{"compound": "hexagonal Zr5ZnIn3", "space_group": "P63/mcm, no. 193", "method": "DFT-r2SCAN", "mean Zr Bader volume [Å3]": 17.9, "mean Zn Bader volume [Å3]": 20.1, "mean In Bader volume [Å3]": 28.3}
{"compound": "orthorhombic vanadium trioxide", "space_group": "Iba2, no. 45", "method": "r2SCAN+U", "mean V Bader volume [Å3]": 8.2, "mean O Bader volume [Å3]": 11.9}
{"compound": "monoclinic FrWCl6", "space_group": "C2/c, no. 15", "method": "r2SCAN+U+rVV10", "mean Fr Bader volume [Å3]": 39.5, "mean W Bader volume [Å3]": 11.6, "mean Cl Bader volume [Å3]": 29.7}
{"compound": "tetragonal VNiZn2", "space_group": "P4/mmm, no. 123", "method": "DFT-r2SCAN", "mean V Bader volume [Å3]": 12.4, "mean Ni Bader volume [Å3]": 12.2, "mean Zn Bader volume [Å3]": 13.3}